Calculated properties

| formula | symmetry | system | theory | remark | result |
|---|---|---|---|---|---|
| CrTi2ZrC4 | C2/m | -0.5% biaxial strain in the (001) plane | PBEsol | - | density of states within about 0.2 eV of the Fermi level 0.449 states/eV per atom; spin polarisation near the Fermi level 40.29 %; largest spin moment on one atom 1.179 μB; energy relative to the unstrained cell 0.945 meV/atom; mean in-plane stress, positive in tension -2.654 GPa |
| VNbTiN3 | Imm2 | +2.25% shear strain between [100] and [001] | r2SCAN | - | density of states within about 0.2 eV of the Fermi level 0.526 states/eV per atom; energy relative to the unstrained cell 3.266 meV/atom; shear stress 4.942 GPa |
| Sn2Ag3Li3 | Pmm2 | - | r2SCAN | - | density of states within about 0.2 eV of the Fermi level 0.251 states/eV per atom |
| ordered TaGa0.5Al0.5 | Pmmm | -2.25% biaxial strain in the (001) plane | LDA | - | density of states within about 0.2 eV of the Fermi level 0.402 states/eV per atom; mean Fermi velocity 5.664 10⁵ m/s |
| Sn8AuCo | C222 | - | vdW-DF-cx | - | density of states within about 0.2 eV of the Fermi level 0.450 states/eV per atom |
| BN | P-6m2 | started as WC type | LDA | - | density of states within about 0.2 eV of the Fermi level 0.209 states/eV per atom; mean Fermi velocity 8.813 10⁵ m/s |
| IrTe2 | P-3m1 | - | optB88-vdW | - | density of states within about 0.2 eV of the Fermi level 0.583 states/eV per atom; mean Fermi velocity 5.942 10⁵ m/s |
| Mn2Na2AsSb | P4mm | - | r2SCAN | not the ground state | density of states within about 0.2 eV of the Fermi level 0.581 states/eV per atom; spin polarisation near the Fermi level -19.32 %; largest spin moment on one atom 3.521 μB |
| Pd6GeSi2 | P-6 | +2% uniaxial strain along [0001] | PBE | doubtful: the k-mesh, or the interpolation on it, may be too coarse | density of states within about 0.2 eV of the Fermi level 0.223 states/eV per atom |
| PtNi3GeSi3 | Pm | +1% biaxial strain in the (001) plane | PBEsol | - | density of states within about 0.2 eV of the Fermi level 0.283 states/eV per atom; energy relative to the unstrained cell 2.258 meV/atom; mean in-plane stress, positive in tension 2.799 GPa |
| GaCdLa2 | Amm2 | - | r2SCAN | - | density of states within about 0.2 eV of the Fermi level 0.892 states/eV per atom; mean Fermi velocity 2.598 10⁵ m/s |
| ordered Ta0.5Nb0.5Co3 | P4/mmm | -0.8% biaxial strain in the (001) plane | PBEsol | - | density of states within about 0.2 eV of the Fermi level 0.959 states/eV per atom; energy relative to the unstrained cell 2.148 meV/atom; mean in-plane stress, positive in tension -3.540 GPa |